amorphous Ta2O5 with 4.7 OH per nm², band of the O-H stretch of OH bonded to two Ta (the lower in wavenumber of 2 such; one mode per cell), 1.3 nm² cell
functional: DFT (PBEsol)
remark: not checked against measurements; one small patch, and a learned potential made the glass
integrated IR absorption intensity per cell, polarised along the surface normal: 0.9 km/mol

gas-phase dissociative ionization e⁻ + SnMe3(OCH2CF3) → SnMe2(OCH2CF3)⁺ + CH3 + 2 e⁻
functional: ωB97M-V//ωB97X-D3(BJ)
remark: not checked against measurements
thermodynamic threshold energy at 0 K: 9.49 eV

Al in Fm-3m, under a constant hydrostatic tension of 2 GPa, in tension along [100], other stresses relaxed, stress and strain counted from the hydrostatic state
functional: DFT (r2SCAN)
volume change at 15% tensile strain: 8.3 %
volume change at 17.5% tensile strain: 10.0 %

α-cristobalite SiO$_{2}$(101) with 4.9 Q3 silanols (single Si-OH) per nm², reaction O-InMe2* + O3 → O-InMe(CH2-OOOH)* (oxidant's insertion; following O-H* + InMe3 → O-InMe2* + CH4; the grafted In is bonded to one O and one OH of the surface), 1.63 nm² cell
functional: transition-state theory on HSE06-D3(BJ)//r2SCAN+rVV10
remark: not checked against measurements; one determinant describes ozone poorly
log10 of the number of barrier crossings per second per free site from the gas at 1 Torr, 100 °C: -4.4
log10 of the number of barrier crossings per second per free site from the gas at 1 Torr, 200 °C: -3.0
log10 of the number of barrier crossings per second per free site from the gas at 1 Torr, 300 °C: -2.1
log10 of the number of barrier crossings per second per free site from the gas at 1 Torr, 400 °C: -1.4

a-SiCN:H (21 at.% H, Si$_{46}$N$_{32}$C$_{26}$H$_{28}$), one HCl molecule, at one cell's lowest site, centred 1.6 Å from the nearest atom of the undisturbed glass, closest contact H to N 1.92 Å
functional: r2SCAN on r2SCAN+rVV10 geometries
remark: not checked against measurements; the glass is a bond-switching model; bonds of the glass change; for the intact gas, which may also react with the glass; counted from a lower form of the glass
incorporation energy relative to the isolated gas species (negative if bound): -0.34 eV

LuPt2Si2 in I4/mmm
functional: r2SCAN+SOC
remark: not checked against measurements; the lattice has imaginary phonons at 295 K in one or more functionals
Fermi surface area (both spin channels included): 24.9 Å⁻²
Fermi velocity averaged over the Fermi surface: 5.90 ×10⁵ m/s
Fermi-level DOS per atom: 0.494 states/(eV atom)

gaseous trimethoxyborane (B(OMe)3), B atom (bonded to 3 O), isolated molecule
functional: r2SCAN on r2SCAN+rVV10 geometries
Q$_{Bader}$ of B (ground state): 2.35 e
Bader charge of B with the core hole (hole charge included): 2.08 e

Ta in Im-3m, in hydrostatic tension
functional: DFT (r2SCAN)
hydrostatic stress σ$_{h}$ (tension positive) at 0.8% average linear strain: 4.63 GPa
hydrostatic stress σ$_{h}$ (tension positive) at 2% average linear strain: 10.8 GPa
hydrostatic stress σ$_{h}$ (tension positive) at 4% average linear strain: 19.3 GPa
hydrostatic stress σ$_{h}$ (tension positive) at 6% average linear strain: 25.7 GPa

solid Ti(C5H5)2(CH3Se)2 (CH3Se has SMILES C[Se-]), molecular crystal, space group P41212, 4 formula units per primitive cell
functional: r2SCAN+rVV10//rev-vdW-DF2
remark: the same calculation in rev-vdW-DF2 missed its lab check on differences between like compounds; melting and decomposition are ignored
log10(p$_{vap}$/Pa) at 25 °C: -5.9
log10(p$_{vap}$/Pa) at 150 °C: 0.5
log10(p$_{vap}$/Pa) at 200 °C: 2.0
log10(p$_{vap}$/Pa) at 250 °C: 3.3
subl. temp. (VP = 1 mmHg): 476 K

TaN in P-6m2, free-standing 2.16 nm thick (0001) film, 15 atomic layers, both faces Ta-terminated
functional: PBEsol + non-self-consistent spin-orbit coupling on rescaled r2SCAN geometries
remark: functionals differ widely on its moments
Fermi-level DOS per atom: 0.213 states/(eV atom)

cleavage of the Ga–P bond by aqueous HF$_{2}$⁻ in the Ga(OH)$_{2}$(H$_{2}$O)-PH$_{2}$ cluster model of GaP, 3 further explicit waters, etchant at 1 mol/L, a path on which the metal first binds the new group
functional: ωB97M-V/C-PCM//B3LYP-D4
remark: this method missed its lab check; the change with temperature is unreliable; the metal has fewer neighbors than in many solids, so may react far more easily than its film; the metal may hold too few waters; ωB97M-V's barriers on metals are below measured ones
log10 of the per-bond transition state theory rate in s⁻¹ at 80 °C in 1 M etchant: 0.1

Ru at the Σ27 (115)[1-10] symmetric tilt grain boundary in fcc Cu, one solute atom per 1.00 nm²
functional: DFT (PBEsol)
remark: the same calculation in r2SCAN missed its lab check
minimum segregation energy over all sites, relative to a substitutional site in bulk Cu (negative if bound): -0.19 eV

pair of neutral Fe and Se atoms in vacuum, lowest electronic state found, relative to the separate atoms
functional: scalar-relativistic MP2
remark: not checked against measurements
pair interaction energy at an interatomic distance of 2 Å: -2.108 eV

pristine W(110), reaction [S]* + HfCp2Cl2 → Cl* + [S]Hf(C5H5)2Cl* (HfCp2Cl2 = dichlorobis(cyclopentadienyl)hafnium) at a full inhibitor layer of butanethiol (bound by BuSH → C4H9* + S* + ½ H2; 2.7 per nm²), 1.48 nm² cell
functional: rev-vdW-DF2//r2SCAN+rVV10
remark: not checked against measurements
ΔE, separated reactants → adsorbed products: 0.28 eV

BBr$_{3}$ + Zn(C$_{2}$H$_{5}$)$_{2}$ → BBr$_{2}$CH$_{2}$CH$_{3}$ + Zn(C$_{2}$H$_{5}$)Br ligand-exchange transition state in the gas phase, singlet path
functional: ωB97X-D3(BJ)
length of the forming Zn–Br bond: 2.87 Å
BO_Mayer(Zn–Br) of the forming bond: 0.14

pair of neutral Ge and Sr atoms in vacuum, lowest electronic state found, spin-unrestricted
functional: scalar-relativistic r2SCAN
2M_S at R = 2.2 Å: 2